| formula | space group | system | functional | remark | result |
|---|---|---|---|---|---|
| loss of one H atom from adsorbed CH3CH(CH3)NCHCNCH(CH3)CH3 to the Co/Si-terminated CoSi(100) surface, leaving CH3CH(CH3)NCCHNC(CH3)CH3* and H* | - | - | optB88-vdW//rev-vdW-DF2 | not checked against measurements | ΔrE for separately adsorbed species 0.55 eV |
| pristine Mo(110) against AlN(0001) whose top-layer Al atoms carry NH2 (75%) or NH3 (25%) | - | initial uptake of MoCl5 after the inhibitor butylphosphonic acid (100 Pa; a layer with a one-molecule gap in each cell wherever it stays), precursor partial pressure 10 Pa | transition-state theory on optB88-vdW//r2SCAN+rVV10 (no better than guessing on published processes) | r2SCAN+rVV10 missed its lab check on sticking probabilities; first steps on ideal surfaces, not a film's selectivity; this approach missed its lab check on selectivity | log10 of the uptake selectivity for Mo(110) over AlN (ratio of rates) at 250 °C 2.9 |
| tetragonal GeO2 | - | Y-on-Ge substitution, [defect] = 1×10²⁰ cm⁻³, q = -1, ignoring scattering from mobile carriers | PBEsol (partly with r2SCAN force constants) + T-matrix and Boltzmann transport | the same calculation in r2SCAN missed its lab check on dopants that give free carriers; the defect's scattering is probably a little low; rough, as an atom is too loosely held to be harmonic | mean phonon-defect scattering rate τ⁻¹ at 1.5 THz from the force-constant perturbation VK alone 1.5 ns⁻¹; mean phonon-defect scattering rate τ⁻¹ at 2 THz from the force-constant perturbation VK alone 3.0 ns⁻¹; mean phonon-defect scattering rate τ⁻¹ at 3 THz from the force-constant perturbation VK alone 13 ns⁻¹; mean phonon-defect scattering rate τ⁻¹ at 4 THz from the force-constant perturbation VK alone 81 ns⁻¹; mean phonon-defect scattering rate τ⁻¹ at 6 THz from the force-constant perturbation VK alone 110 ns⁻¹; mean phonon-defect scattering rate τ⁻¹ at 8 THz from the force-constant perturbation VK alone 130 ns⁻¹ |
| gaseous ZrCl2(NH2)2⁺ | - | doublet, cation of: diamidodichlorozirconium | ωB97X-D3(BJ) | - | Zr–Cl interatomic distance (central atom to ligand) 2.294 angstrom; center-to-ligand d_min(Zr–N) 2.071 angstrom; maximum centre-to-ligand Zr–N distance 2.084 angstrom; Cl-Zr-Cl bond angle 124 °; Cl–Zr–N angle 111 °; N-Zr-N bond angle 81 ° |
| model SiOCH: methylated a-SiO2, 2.8 Si-CH3 nm⁻², 1.4 OH nm⁻² | - | reaction O-H* + IMe → O* and (IMe·H)* (IMe = 1,3-dimethylimidazol-2-ylidene), surface cell area 1.45 nm² | HSE06-D3(BJ)//r2SCAN+rVV10 | not checked against measurements; one patch of a glass that a learned potential made; the slab may have a lower form | ΔEr for forming the adsorbed products from the non-interacting reactants -1.42 eV |
| α-Al2O3 | - | Al-site vacancy, charge +2, spin 3/2, about C1 symmetry, nucleus: O with 4 Al at 1.86 to 2.06 Å, 2.29 Å from the atom with the most spin | r2SCAN on HSE06 geometries | a lower, rearranged state exists; the state is in doubt | ¹⁷O nuclear quadrupole coupling e²Qq/h 3.36 MHz; integrated spin magnetization in the atom's Voronoi volume 0.154 electrons |
| wurtzite GaN alloyed with Sc at 16.7% of the cation sites | - | (0001) thin film under -3% biaxial strain, one quasirandom Ga40Sc8N48 supercell | DFT (PBEsol) | not checked against measurements | kt² 0.7 % |
| low-density a-InGaZnO4 (ρ = 5.53 g/cm³) | - | O atom (neighbours Zn at 1.93 Å (which has 4 O), Zn at 2.01 Å (4 O), In at 2.17 Å (5 O), In at 2.43 Å (5 O)), defect-free, melt-quenched sample 1 | r2SCAN ΔSCF | not checked against measurements; a learned potential made the glass | O 1s core-level binding energy shift relative to the O average in the defect-free film 0.06 eV |
| elementary step cyclo[CH(O)CHCHCHCHCHCHCH]* → cyclo[CHCHCHCHCHCHCHCH]* + O* on the Cu(111) surface | - | - | rev-vdW-DF2 | - | oxygen-carbon distance in the activated complex (bond being broken) 1.95 angstrom; magnitude of the imaginary frequency at the transition state in the rigid-slab approximation 290 cm⁻¹; net Bader charge on the adsorbate in the activated complex -1.02 e; ZPE correction to Ea,fwd -0.03 eV |
| BH2 adsorbed on Rh(111) precovered with 7.0 Cl per nm² | - | 1.01 nm² cell | r2SCAN+rVV10//rev-vdW-DF2 | the same calculation in rev-vdW-DF2 missed its lab check on clean surfaces; the slab's lower magnetic state isn't used | ΔE_form (ref. BH3(g) and H2(g)) -1.68 eV; E_ads − E_ads(clean surface), positive if weaker 0.85 eV |
| Ca-doped m-Hf0.5Zr0.5O2 (P21/c), 3.12 cat% Ca, with 1.56% compensating O vacancies | - | -2% biaxial strain relative to the polar phase's (001) plane, lowest-energy orientation for this phase, one Zr16Hf15CaO63 SQS cell | HSE06 on r2SCAN+rVV10 geometries | not checked against measurements | calculated band gap (counting any defect levels) 5.33 eV |
| tungsten (110) surface (bcc) with one chemisorbed or physisorbed chlorine atom per cell | - | slab cell with in-plane area A = 114 Å^2 | LAK + Boltzmann transport | the same calculation in r2SCAN missed its lab check | degree of diffuse electron scattering, 1 - p (0 when purely specular) 0.142; direction-averaged (ρ − ρ_bulk)·d per surface of a thick film 2.32 μΩ cm nm; excess resistivity × film thickness per surface, thick-film limit, for current flow along [001] 2.66 μΩ cm nm; excess resistivity × film thickness per surface, thick-film limit, for current flow along [1-10] 1.98 μΩ cm nm; σ_diff per defect 12.9 Å²; Δ(ρt) relative to the clean surface, per defect per nm² 2.11 μΩ cm nm |
| near-interface V_O at Si(001)/SiO2, interface model 3 | - | z = 5.6 Å into a-SiO2 (z = 0 at interface 1), bonding neighbors: 2 Si | HISS | one site in one model; one charge is only metastable; the same calculation in HSE06 missed its lab check | (+2/0) charge transition level above the Si VBM -0.55 eV |
| RuH2(PF3)4 on the Ru/Si-terminated CsCl-type RuSi(110) surface | - | - | detailed balance with unit sticking on optB88-vdW//rev-vdW-DF2 | the same calculation in rev-vdW-DF2 missed its lab check on binding energies | log10 of the rate constant for desorption in s⁻¹ at 200 °C 8.9; log10 of the rate constant for desorption in s⁻¹ at 300 °C 10.6; log10 of the rate constant for desorption in s⁻¹ at 400 °C 11.8 |
| aqueous conversion of [Mn(HO2)(H2O)5]⁺ (octahedral, sextet, ligand bound by 1 O, protonated at O) to [Mn(HO2)(H2O)4]⁺ (trigonal bipyramidal, sextet, ligand bound by 1 O, protonated at O) | - | balanced by liquid water; ligand, in any protonation state: peroxide | r2SCAN-D4/SMD//B3LYP-D4 with no outer waters | not checked against measurements | change in standard Gibbs free energy at 25 °C 7.8 kJ/mol |
| the aqueous conversion of [ScF3(H2O)3] (octahedral, singlet) to [ScF3(H2O)4] (pentagonal bipyramidal, singlet) | - | balanced by liquid water | ωB97M-V/SMD//B3LYP-D4 with no outer waters | not checked against measurements | change in standard Gibbs free energy at 25 °C 25.7 kJ/mol |
| 4H-SiC | P63mc, no. 186 | N-on-C substitution complexed with a F interstitial defect, 4H polytype, charge 0, on the C site with 4 Si at 1.89 Å, atom: N with 4 Si at 1.82 to 2.02 Å and 1 F at 2.21 Å, part of the defect | PBEsol ΔSCF on r2SCAN geometries | such values missed their lab check | N 1s core-level shift with respect to N_C in the +1 charge state -0.92 eV |
| epitaxial Ir strained to the in-plane lattice of Cu(100) | - | - | RPBE | the same calculation in r2SCAN+rVV10 missed its lab check on wetting | incremental formation energy per atom of layer 1 vs. unstrained bulk metal (negative values indicate wetting) 0.76 eV; energy change per atom on transferring metal from its unstrained bulk to monolayer 2 0.22 eV; energy change per atom on transferring metal from its unstrained bulk to monolayer 3 0.18 eV; areal energy cost of depositing the first monolayer from the bulk metal (negative if favorable) 1.80 J/m2; mean adatom binding energy in the first ML, gas-phase atom reference (positive = bound) 5.77 eV; E_buried − E_overlayer per film atom, for the first monolayer under the top substrate layer -0.23 eV |
| gaseous AlMe2(NSi2H6) | - | name: (disilylamido)dimethylaluminium | ωB97X-D3(BJ) | - | ZPE 3.531 eV |
| Ni2 Si1 | Pnma, no. 62 | C-on-Si substitution | r2SCAN + defect scattering theory | not checked against measurements | direction-averaged residual resistivity per atomic percent in the dilute limit 14.8 μΩ cm per at.%; a-axis residual resistivity per atomic percent in the dilute limit 14.6 μΩ cm per at.%; Δρ0,b/c in the dilute limit 14.8 μΩ cm per at.%; c-axis residual resistivity per atomic percent in the dilute limit 14.9 μΩ cm per at.% |
| gas-phase reaction Mg(OtBu)2 + H2O → Mg(OH)(OtBu) + tBuOH | - | - | r2SCAN-D4//PBE0-D3(BJ) | not checked against measurements; the saddle lies below the separated products; the reactants first form a complex; the barrier from the reactants' complex may be much higher | ΔH‡ (298 K), one step, relative to separated reactants -94.1 kJ/mol |
| gaseous AlBr3(C2H4)⁻ | - | doublet, anion of: tribromo(ethylene)aluminium | ωB97X-D3(BJ) | - | ZPE 1.472 eV |
| monoclinic HfO2 | - | Ru interstitial defect, charge -1, spin 1/2, about C1 symmetry, nucleus: O with 4 Hf at 2.18 to 2.32 Å and 1 Ru at 2.28 Å, 2.28 Å from the atom with the most spin | HSE06 hybrid DFT | this charge is never the stable one | Np↑ − Np↓ in the atom's PAW sphere 0.055 electrons |
| rhombohedral BaTiO3 | R3m | As on O's site | G0W0@r2SCAN + r2SCAN relaxation energies | the host's gap is unsure; not converged with the cell's size; not checked against measurements | (0/-1) charge transition level above the VBM 2.68 eV |
| gas-phase dissociative ionization e⁻ + RhCp(CO)(PH3) → RhCp(CO)⁺ + PH3 + 2 e⁻ | - | - | PBE0-D3(BJ)//ωB97X-D3(BJ) | not checked against measurements | thermochemical onset at 0 K 8.84 eV |
| C15 SrPd2 | - | DFT-r2SCAN optimised crystal structure | LAK + Boltzmann transport with a constant mean free path | not checked against measurements | orbital magnetoresistance with the field perpendicular to the current (three-axis average, field × mean free path = 100 T nm) 1.3 %; orbital magnetoresistance with the field perpendicular to the current (three-axis average, field × mean free path = 1000 T nm) 58 %; longitudinal orbital MR ratio [ρ(B) − ρ(0)]/ρ(0) at Bℓ = 100 T nm, three-axis mean 0.37 %; longitudinal orbital MR ratio [ρ(B) − ρ(0)]/ρ(0) at Bℓ = 1000 T nm, three-axis mean 8.1 % |
| Be-substituted rocksalt MgO (4 Be_Mg per 16-f.u. cell) | - | one quasi-random cell, (111) film at -2% biaxial strain, space group P1, pseudocubic axes a ≤ b ≤ c, single domain at 0 K and fixed strain | r2SCAN+rVV10 with PBEsol's Born charges and ε∞ | this method missed its lab check; for one orientation of the dopants; r2SCAN+rVV10 misses the rise in permittivity seen in real (Be,Mg)O films | lowest eigenvalue of ε(0) 8.35; middle eigenvalue of the static dielectric tensor 9.95; largest principal static dielectric constant 10.1 |
| In1 P1 | - | vacant P lattice site, [defect] = 1×10²⁰ cm⁻³, q = +3, ignoring scattering from mobile carriers | HSE06 (partly with r2SCAN force constants) + T-matrix and Boltzmann transport | the same calculation in r2SCAN missed its lab check on dopants that give free carriers; the defect's scattering is probably a little low; a lower structure may have been missed; this charge state may not be the stable one | avg. phonon-defect relaxation rate 1/τ_def (f = 0.5 THz) 0.37 ns⁻¹; avg. phonon-defect relaxation rate 1/τ_def (f = 1 THz) 9.5 ns⁻¹; avg. phonon-defect relaxation rate 1/τ_def (f = 1.5 THz) 86 ns⁻¹; avg. phonon-defect relaxation rate 1/τ_def (f = 2 THz) 110 ns⁻¹; avg. phonon-defect relaxation rate 1/τ_def (f = 3 THz) 93 ns⁻¹ |
| Y2CuGe6 | Amm2 | r2SCAN structure, axes b < a < c | r2SCAN + SOC + Boltzmann transport with a constant mean free path | the same calculation in r2SCAN missed its lab check | ordinary RH at 295 K (H ∥ a, low-field limit, negative if electron-like) 4.97 ×10⁻¹⁰ m³/C; ordinary RH at 295 K (H ∥ b, low-field limit, negative if electron-like) 11.3 ×10⁻¹⁰ m³/C; initial slope dρ_H/dB of the ordinary Hall resistivity at 295 K for B ∥ c (negative if electron-like) 8.53 ×10⁻¹⁰ m³/C; ordinary ⟨RH⟩ (295 K, B → 0, orientation average) 8.28 ×10⁻¹⁰ m³/C |
| gaseous RhCp(C2H4)(CO) | - | name: carbonyl(cyclopentadienyl)(ethylene)rhodium | ωB97X-D3(BJ) | - | charge on the Rh atom from Hirshfeld population analysis (HPA) 0.29 e; Hirshfeld partial charge on the cyclopentadienyl (Cp) ligand -0.10 e; net Hirshfeld charge on the ethylene ligand -0.12 e; carbonyl ligand Hirshfeld charge q(CO) -0.08 e |
| the aqueous reaction H2O2 + SiH(GeH3)3 → H2O + Si(OH)(GeH3)3 | - | undissociated molecules at 1 mol/L in pure water, no explicit solvent | LC-ωPBE-D3(BJ)/SMD//B3LYP-D4 | checked against only a few measurements | ΔG of reaction (25 °C) -397.0 kJ/mol |
| (001)-oriented TiO2/SnO2 superlattice in the rutile structure | - | 5 and 1 cation planes in turn, stress-free, space group Cmcm, the ideal rutile cell's axes a ≤ b | DFT-LDA | the same calculation in PBEsol on the r2SCAN+rVV10 structure missed its lab check; the rutile cell can't hold a distortion that may lower it | optical dielectric constant along the a axis 6.74; ε^∞_bb 6.74; ε∞ along c 7.83 |